Calculated properties

With r2SCAN+SOC, we obtain for Ba2IrO6 (Fm-3m) a N(E) within ~0.4 eV of E$_{F}$ of 0.513 states/eV per atom.
With vdW-DF-cx, we obtain for a Hf-for-Zr substitution in Zr$_{2}$IrNi$_{3}$Si$_{4}$ (P$\bar{4}$m2) (on 1 of 8 sublattice sites) a N(E) within ~0.4 eV of E$_{F}$ of 0.420 states/eV per atom.
With r²SCAN, we obtain for SrCuGa$_{2}$Al (1 0 0) (I$\bar{4}$m2) (10.5 Å thick layer) a surface energy per unit area of 1.08 J/m².
Calculations on a neutral La-site vacancy (next to 3 As and 3 Te) in La$_{4}$AsTe$_{3}$ (R$\bar{3}$m) (vs. pure elements, 32 atoms/cell) with rMS-RPBEl (remark: doubtful: it includes the strain energy of another functional's geometry) yield an energy of formation of 2.98 eV.
Calculations on alpha-Rb$_{2}$Te (0 1 0) (11.0 Å thick layer) with optB88-vdW (remark: doubtful: it includes the strain energy of another functional's geometry) yield a surface energy per unit area of 0.31 J/m².
Calculations on a (110) thin film of Cr$_{4}$Al (approximately 9 Å thick, {310} in cubic notation) with SOGGA yield a N(E) within ~0.2 eV of E$_{F}$ of 0.743 states/eV per atom.
Calculations on a neutral Sn-on-S antisite defect (next to 5 Pb) in Pb$_{3}$SnS$_{4}$ (Amm2) (24-atom simulation cell) with TASK yield a net spin magnetisation per cell of 2 Bohr magnetons and a largest single-site spin moment (m$_{max}$) of 0.357 Bohr magnetons.
Calculations on La$_{2}$Ru$_{4}$AlIn$_{3}$B$_{2}$ (I4mm) with PET-MAD-S 1.6 (machine-learned potential) yield a V/N of 18.0 Å³ per atom.
With r²SCAN, we obtain for Ag$_{5}$Cu$_{3}$ (11$\bar{2}$0) (R3m) (7.0 Å thick layer) a N(E) within ~0.2 eV of E$_{F}$ of 0.254 states/eV per atom.
Calculations on an Au-for-Ca substitution in K2NiF4-type Ca$_{2}$SiO$_{4}$ (I4/mmm) (on 1 of 10 sublattice sites) with MACE-MPA-0 (machine-learned potential) yield a substitutional energy of 7.38 eV.
With MS0, we obtain for a Ta-for-Nb substitution (14-fold site) in Ti$_{2}$Nb$_{5}$Mo (I4/mmm) (on 1 of 20 sublattice sites) (remark: doubtful: it includes the strain energy of another functional's geometry) a substitutional energy of -0.01 eV.
Calculations on the (010) surface of K2HgTe2 (C2/m) (3.5 Å film) with SG4 (remark: doubtful: it includes the strain energy of another functional's geometry) yield a surface energy per unit area of 0.11 J/m².
Calculations on a Ca-for-Mg substitution in MgW$_{2}$O$_{6}$ (Pmn2$_{1}$) (on 1 of 4 sublattice sites) with WC (remark: doubtful: it includes the strain energy of another functional's geometry) yield a substitutional energy of -1.81 eV.
With r²SCAN, we obtain for a neutral C-on-B antisite defect in RbBC$_{4}$N$_{4}$ (I4$_{1}$/a) (40-atom simulation cell) an avg. 1NN radial relaxation around the defect (+ outward, − inward) of -0.091 angstrom and a maximum host-atom displacement of 0.236 angstrom.
Calculations on the (001) surface of Pb3S2Br2 (C2/m) (7.6 Å film) with r²SCAN yield a surface energy per unit area of 0.07 J/m².
With r²SCAN, we obtain for a Si-for-N substitution in pyrite-type GeN$_{2}$ (on 1 of 16 sublattice sites) a substitutional energy of 4.34 eV.
With HSE, we obtain for ZnCd$_{4}$Se$_{2}$Te$_{3}$ (Cm) a mean Se–neighbor distance (4 nearest neighbors) of 2.632 angstrom.
Calculations on W$_{2}$RuNi$_{2}$Si$_{4}$ (11$\bar{2}$0) (P3m1) (3.9 Å thick layer) with r2SCAN+rVV10 yield a work function of 4.72 eV.
Calculations on a Ge-for-P substitution (next to 4 In) in InGaPAs (P$\bar{4}$m2) (on 1 of 8 sublattice sites) with MACE-MPA-0+D3(BJ) (machine-learned potential) yield a substitutional energy of 0.95 eV.
Calculations on Br substituting for S (site 1 of 3) in BeLa3LuS7 (P63) (1 in 14) with r²SCAN yield a cell length a of 10.39 angstrom, a unit-cell parameter c of 6.067 angstrom, a mean distance between the dopant and the closest atom of 2.357 angstrom and a relative change in volume per atom of -0.021 %.
With HSE, we obtain for Cs$_{2}$RbFeF$_{6}$ (1 1 0) (Fm$\bar{3}$m) (13.0 Å thick layer) a largest single-site spin moment (m$_{max}$) of 4.271 Bohr magnetons.
With GGA-PBEsol, we obtain for Li$_{2}$SiGe$_{3}$As$_{6}$ (P1) a polycrystalline longitudinal sound velocity of 4.229 km/s, a speed of sound (shear waves, polycrystal) of 2.261 km/s and a Debye temperature derived from elastic moduli of 266.6 K.
Calculations on a neutral Ga-on-Ir antisite defect in IrZnGa$_{4}$ (I4/mcm) (vs. pure elements, 24 atoms/cell) with GGA-PBEsol yield an energy of formation of 1.46 eV.
With HSE, we obtain for a (11$\bar{2}$0) thin film of Ag$_{5}$Al (approximately 9 Å thick, {110} in cubic notation) a N(E) within ~0.2 eV of E$_{F}$ of 0.322 states/eV per atom.